[r²SCAN+rVV10 with HSE06 band edges] F-43m CdTe(100) on Cmce Ba5Sb4(100): valence band step from Ba5Sb4 to CdTe = -0.701 eV, conduction band step from Ba5Sb4 to CdTe = -0.123 eV
[r²SCAN+rVV10 with HSE06 band edges] cubic Si(111) on a monoclinic ScAl3N4(010) [wurtzite (11-20)] substrate: valence band step from ScAl3N4 to Si = 2.71 eV, conduction band step from ScAl3N4 to Si = -1.22 eV
[r²SCAN+rVV10 with HSE06 band edges] cubic BP(110) on a cubic CoAl2O4(110) substrate: valence band step from CoAl2O4 to BP = 1.40 eV, conduction band step from CoAl2O4 to BP = -1.74 eV
[r²SCAN+rVV10 with HSE06 band edges] hexagonal AlN(10-10) on an orthorhombic ZnSiN2(100) substrate: valence band step from ZnSiN2 to AlN = -0.496 eV, conduction band step from ZnSiN2 to AlN = 0.268 eV
[r²SCAN+rVV10 with HSE06 band edges] rock-salt LiF(100) on a cubic GaP(110) substrate, lattice match 2: valence band step from GaP to LiF = -5.26 eV, conduction band step from GaP to LiF = 4.38 eV
[r²SCAN+rVV10 with HSE06 band edges] F-43m CdS(110) on P21/c As2Se3(010): valence band step from As2Se3 to CdS = -0.564 eV, conduction band step from As2Se3 to CdS = -0.419 eV
[r²SCAN+rVV10 with HSE06 band edges] cubic Ar(110) on a monoclinic Bi2Se3O10(110) substrate: valence band step from Bi2Se3O10 to Ar = -2.99 eV, conduction band step from Bi2Se3O10 to Ar = 2.73 eV
[r²SCAN+rVV10 with HSE06 band edges] R-3m Cs2O(10-14) on Fm-3m LiH(100), fit 2: valence band step from LiH to Cs2O = 0.653 eV, conduction band step from LiH to Cs2O = -1.04 eV
[r²SCAN+rVV10 with HSE06 band edges] cubic CaSe(100) on a rhombohedral GeTe(11-20) substrate: valence band step from GeTe to CaSe = -0.829 eV, conduction band step from GeTe to CaSe = 1.31 eV
[r²SCAN+rVV10 with HSE06 band edges] tetragonal ZrO2(001) on a cubic Ge(100) substrate: valence band step from Ge to ZrO2 = -4.45 eV, conduction band step from Ge to ZrO2 = 0.569 eV; vs measured: the interface of Ge with ZrO2: valence band offset 3.36 eV (in size, XPS), conduction band offset 1.79 eV (ZrO2's edge is the higher, film, oxide grown by PLD, XPS)
[r²SCAN+rVV10 with HSE06 band edges] F-43m ZnSe(110) on F-43m GaAs(110): valence band step from GaAs to ZnSe = -1.01 eV, conduction band step from GaAs to ZnSe = 0.0216 eV; vs measured: the interface of GaAs with ZnSe: valence band offset 0.96 eV (in size, (110) face, ZnSe grown on GaAs at 300 C, XPS); the interface of ZnSe with GaAs: conduction band offset 0.26 eV (in size, (001) face, ZnSe on GaAs(001), Zn-rich interface, photoemission)
[r²SCAN+rVV10 with HSE06 band edges] cubic CdSe(110) on a chalcopyrite ZnSnSb2(110) substrate: valence band step from ZnSnSb2 to CdSe = -1.36 eV, conduction band step from ZnSnSb2 to CdSe = -0.329 eV
[r²SCAN+rVV10 with HSE06 band edges] cubic NaCl(110) on a monoclinic Te2O5(001) substrate, lattice match 2: valence band step from Te2O5 to NaCl = 0.688 eV, conduction band step from Te2O5 to NaCl = 4.04 eV
[r²SCAN+rVV10 with HSE06 band edges] tetragonal InGaP2(112) [zincblende (110)] on a zinc-blende BeTe(110) substrate: valence band step from BeTe to InGaP2 = -0.120 eV, conduction band step from BeTe to InGaP2 = -0.723 eV
[r²SCAN+rVV10 with HSE06 band edges] trigonal TiS2(0001) on a monoclinic MnPS3(001) substrate: valence band step from MnPS3 to TiS2 = 0.578 eV, conduction band step from MnPS3 to TiS2 = -1.80 eV
[r²SCAN+rVV10 with HSE06 band edges] Fm-3m CaS(100) on Pnma LaAsTe(001): valence band step from LaAsTe to CaS = -2.02 eV, conduction band step from LaAsTe to CaS = 0.920 eV
[r²SCAN+rVV10 with HSE06 band edges] fluorite CaF2(110) on an orthorhombic LaOS(201) substrate: valence band step from LaOS to CaF2 = -5.56 eV, conduction band step from LaOS to CaF2 = 1.42 eV
[r²SCAN+rVV10 with HSE06 band edges] orthorhombic YF3(010) on a hexagonal BN(0001) substrate: valence band step from BN to YF3 = -4.12 eV, conduction band step from BN to YF3 = 0.680 eV
[r²SCAN+rVV10 with HSE06 band edges] P-3m1 HfS2(0001) on P-3m1 ZrS2(0001): valence band step from ZrS2 to HfS2 = -0.0513 eV, conduction band step from ZrS2 to HfS2 = 0.124 eV
[r²SCAN+rVV10 with HSE06 band edges] P63/mmc BN(0001) on R-3 SbI3(0001): valence band step from SbI3 to BN = -0.386 eV, conduction band step from SbI3 to BN = 2.94 eV
[r²SCAN+rVV10 with HSE06 band edges] rock-salt MgO(100) on a hexagonal CuAlO2(10-10) substrate: valence band step from CuAlO2 to MgO = -0.120 eV, conduction band step from CuAlO2 to MgO = 3.07 eV
[r²SCAN+rVV10 with HSE06 band edges] Fm-3m CaS(100) on F-43m SiGe(110), fit 2: valence band step from SiGe to CaS = -2.47 eV, conduction band step from SiGe to CaS = -0.0812 eV
[r²SCAN+rVV10 with HSE06 band edges] trigonal MgBr2(0001) on a trigonal CaZn2P2(0001) substrate: valence band step from CaZn2P2 to MgBr2 = -4.03 eV, conduction band step from CaZn2P2 to MgBr2 = -0.0691 eV
[r²SCAN+rVV10 with HSE06 band edges] cubic CaO(100) on a rock-salt NaH(100) substrate: valence band step from NaH to CaO = -0.422 eV, conduction band step from NaH to CaO = -0.00604 eV
[r²SCAN+rVV10 with HSE06 band edges] rock-salt LiF(100) on a cubic ZrOS(100) substrate, lattice match 2: valence band step from ZrOS to LiF = -4.62 eV, conduction band step from ZrOS to LiF = 3.74 eV
[r²SCAN+rVV10 with HSE06 band edges] cubic CdS(110) on an orthorhombic PtGeSe(010) substrate, lattice match 2: valence band step from PtGeSe to CdS = -1.17 eV, conduction band step from PtGeSe to CdS = 0.0462 eV
[r²SCAN+rVV10 with HSE06 band edges] cubic MgS(100) on a spinel ZnAl2S4(100) substrate: valence band step from ZnAl2S4 to MgS = 0.927 eV, conduction band step from ZnAl2S4 to MgS = 1.35 eV
[r²SCAN+rVV10 with HSE06 band edges] cubic Li2S(111) on an orthorhombic Ag2BaSnS4(010) substrate: valence band step from Ag2BaSnS4 to Li2S = -0.147 eV, conduction band step from Ag2BaSnS4 to Li2S = 2.86 eV
[r²SCAN+rVV10 with HSE06 band edges] cubic CaO(100) on a rhombohedral MgCN2(01-12) substrate: valence band step from MgCN2 to CaO = 0.173 eV, conduction band step from MgCN2 to CaO = 0.459 eV
[r²SCAN+rVV10 with HSE06 band edges] hexagonal LiO(0001) on a tetragonal CaMoO4(101) substrate: valence band step from CaMoO4 to LiO = 1.97 eV, conduction band step from CaMoO4 to LiO = 1.51 eV
[r²SCAN+rVV10 with HSE06 band edges] cubic Li2S(110) on a hexagonal GaN(11-20) substrate: valence band step from GaN to Li2S = -0.440 eV, conduction band step from GaN to Li2S = 0.685 eV
[r²SCAN+rVV10 with HSE06 band edges] P42/mnm TiO2(100) on P-3m1 CaI2(0001): valence band step from CaI2 to TiO2 = -1.36 eV, conduction band step from CaI2 to TiO2 = -2.27 eV